DFT results

Calculations on the (010) facet of HfPt3Pd4 (Immm) (9.9 Å thick layer) with DFT (LDA) yield a workfunction of 5.1 eV.

With r²SCAN+rVV10, we obtain for the (001) facet of Mn6Co5Ni (Immm) (6.0 Å thick layer) a workfunction of 4.5 eV.

Calculations on the (101) facet of TaNb4Ge3 (I4/mcm) (9.1 Å thick layer) with DFT-PBEsol yield a workfunction of 4.2 eV.

With BEEF-vdW, we obtain for the (110) facet of Au3Cu2 (I4/mmm) (4.0 Å thick layer) a workfunction of 5.3 eV.

With DFT-r2SCAN, we obtain for the (10-10) facet of GdAuSn (P6_3mc) (12.1 Å thick layer) a workfunction of 4.7 eV.

With r²SCAN+rVV10, we obtain for the (110) facet of Y3PdCu2 (P4/mmm) (7.3 Å thick layer) a workfunction of 3.3 eV.

With DFT (LDA), we obtain for the (101) facet of AgSn4 (P4/nbm) (6.6 Å thick layer) a workfunction of 4.4 eV.

With WC, we obtain for the (110) facet of LiPdH (P4/mmm) (3.9 Å thick layer) (remark: doubtful) a workfunction of 4.3 eV.

With r²SCAN+rVV10, we obtain for the (010) surface of NbW (Cmmm) (6.8 Å film) a workfunction of 4.8 eV.

With vdW-DF3-opt2, we obtain for the (001) facet of Sc3BiTe2 (Immm) (18.6 Å thick layer) a workfunction of 3.5 eV.

Calculations on the (110) facet of CaAg2TeSe4 (Imma) (8.5 Å thick layer) with DFT (LDA) yield a workfunction of 5.0 eV.

Calculations on the (110) facet of Fe5WSi4 (P4/mmm) (7.7 Å thick layer) with DFT-r2SCAN yield a workfunction of 4.8 eV.

With DFT (LDA), we obtain for the (100) facet of Sc3Zn7Ga2 (C2/m) (4.2 Å thick layer) a workfunction of 3.7 eV.

With r²SCAN+SOC, we obtain for the (100) facet of TaWN (P4/nmm) (9.2 Å thick layer) a workfunction of 3.9 eV.

Calculations on the (110) facet of Sc2IrPt (P4/mmm) (9.1 Å thick layer) with N12 yield a workfunction of 3.6 eV.

Calculations on the (11-20) surface of Hf4BiAsP2 (P-6m2) (7.5 Å film) with HISS yield a workfunction of 4.1 eV.

With DFT-r2SCAN, we obtain for the (0001) facet of MgFe6Ge4 (R-3m) (6.5 Å thick layer) a workfunction of 4.9 eV.

With DFT-r2SCAN, we obtain for the (110) facet of Ti3VFe4 (P4/mmm) (4.1 Å thick layer) (remark: doubtful) a workfunction of 4.4 eV.

With DFT-PBEsol, we obtain for a (110) film of Ti3Sn (about 10 Å thick, with Si for the outermost Sn) a workfunction of 4.5 eV.

With DFT-r2SCAN, we obtain for a silicon-for-phosphorus substitution in a sheet of GeP (1 in every 24 substituted) (remark: doubtful: a missing or small moment may come from starting with too little spin, or none) a workfunction of 5.5 eV.

Calculations on the (100) facet of YNiSiN (P4/nmm) (9.0 Å thick layer) with DFT-r2SCAN yield a workfunction of 3.6 eV.

Calculations on the (110) surface of Mg5AgIn4 (P4/mmm) (4.6 Å film) with r²SCAN+SOC (remark: doubtful) yield a workfunction of 3.9 eV.

Calculations on the (001) facet of RhAg8 (I4/mmm) (6.1 Å thick layer) with DFT-HSE06 yield a workfunction of 4.2 eV.

Calculations on the (001) surface of MgRh2Si (Cmcm) (14.0 Å film) with HISS yield a workfunction of 3.8 eV.